Computed values

CdGeBi₂ [I4̄2d] / r²SCAN / density: 7.186 g/cm³ / mean distance to the nearest neighbour: 2.796 Å / lattice constant a: 6.621 Å / lattice constant c: 12.71 Å / mean distance from the Bi site to its 4 nearest neighbours: 2.831 Å
Ta7Cr [Cmmm] / r²SCAN / density: 15.86 g/cm³ / mean distance to the nearest neighbour: 2.770 Å / lattice constant a: 6.532 Å / lattice constant b: 13.05 Å / lattice constant c: 3.239 Å / mean distance from the Cr site to its 8 nearest neighbours: 2.727 Å
SrCa2Cd3O6 [C2/m] / HSE06 / density: 5.990 g/cm³ / mean distance to the nearest neighbour: 2.329 Å / lattice constant a: 5.827 Å / lattice constant b: 10.29 Å / lattice constant c: 5.861 Å / β of the conventional cell: 108.5 °
Nb₂SiGeSe₂ [P4̄m2] / r2SCAN+D3(BJ) / density: 6.622 g/cm³ / mean distance to the nearest neighbour: 2.608 Å / mean distance from Si to its 8 nearest neighbours: 2.551 Å / mean distance from Ge to its 8 nearest neighbours: 2.551 Å
Ni5Tl [Cmmm] / r²SCAN / density: 11.21 g/cm³ / mean distance to the nearest neighbour: 2.482 Å / lattice constant a: 3.685 Å / lattice constant b: 10.97 Å / lattice constant c: 3.650 Å / mean distance from the Ni site to its 12 nearest neighbours: 2.582 Å
RbCs4AuP2 [R-3m] / HSE06 / density: 4.787 g/cm³ / mean distance to the nearest neighbour: 3.181 Å / lattice constant a: 6.157 Å / lattice constant c: 27.76 Å / mean distance from the Cs site to its first shell of neighbours: 3.867 Å
PbGe₂Si₂ [R3m] / r²SCAN / density: 5.461 g/cm³ / mean distance to the nearest neighbour: 2.456 Å / lattice constant a: 4.122 Å / lattice constant c: 50.68 Å / mean distance from the Pb site to its 4 nearest neighbours: 2.618 Å
Ca₂NiPt₃ [R3̄m] / r²SCAN / density: 11.34 g/cm³ / mean distance to the nearest neighbour: 2.743 Å / lattice constant a: 5.428 Å / lattice constant c: 12.47 Å / mean distance from the Ni site to its 6 nearest neighbours: 2.603 Å